Simulation summary

PbBa₃Se₄ (Pm3̄m); r2SCAN+rVV10, harmonic; r2SCAN frequency of the lowest optical mode at Γ (negative values denote imaginary frequencies) -78 cm⁻¹; highest q = 0 phonon frequency from the analytic part of the r2SCAN dynamical matrix 139 cm⁻¹; minimum r2SCAN phonon frequency at cell-doubling zone-boundary points (negative if imaginary) -79 cm⁻¹; r²SCAN minimum phonon frequency (negative if imaginary, otherwise set to 0) -79 cm⁻¹; maximum phonon energy ħω_max (r²SCAN) 171 cm⁻¹
(010) Cu₂Sc₆O surface (P2₁/c); r2SCAN+rVV10; work function 2.9 eV
OsRu₂W (Cmcm), slab: large; RPBE (remark: −1.19 eV on another face); ΔE_N (RPBE) -0.68 eV
Pr₁₀H₆Se₁₅ (P6₃/m); r2SCAN; ΔEf -1.7 eV/atom
InPb₂Te₂I (Cmcm); r2SCAN+rVV10; magnetic moment 0.0 μ_B/atom
Ba₇SiO₁₃B₃Br (P6₃mc); r2SCAN+U ΔSCF, scaled to measurement (remark: in a strongly distorted host); estimated E_abs (Ce³⁺, lowest 4f→5d) 3.61 eV
ordered HfGe₀.₅Si₀.₅O₄ (I4̄), Cuᵢ; r2SCAN, against HSE06's band edges; donor ionization energy 1.70 eV; acceptor ionisation energy (EA − EV) 4.76 eV; ionization energy of the deepest defect level, measured from the nearer band edge 2.40 eV
Mo₆MgCaSe₈ (P1̄); r2SCAN; compression modulus 54 GPa
ordered LiGa₀.₅Al₀.₅Si₂As₄ (P4̄); r2SCAN; compression modulus 65 GPa
TiNi15Cu14H16 (P4); r2SCAN; volumetric mass density 8.33 g/cm³; decomposition energy ΔEd (compound minus competing phases) 21 meV/atom; cohesion energy 3.65 eV/atom; density of states at the Fermi energy 0.30 per eV per atom
In₃NiCu₄Te₈ (P4̄); r2SCAN; maximum local magnetic moment 1.05 Bohr magnetons; spontaneous magnetization 0.00 T; absolute value of the spin polarization at EF 0.00 %; energy advantage of parallel spin alignment over the best alternative arrangement -12 meV per magnetic atom
corundum-type Ti2O3 (R-3c); r2SCAN; weighted surface energy γ̄ (Wulff shape) 1.37 J m⁻²; percentage of total facet area from the dominant form in the equilibrium morphology 62 %; equilibrium crystal shape (ECS) flatness 1; elongation of the Wulff shape 1.16; sphericity of the Wulff shape 0.92; energy of formation for a particle 5 nanometres in size -3.048 eV/atom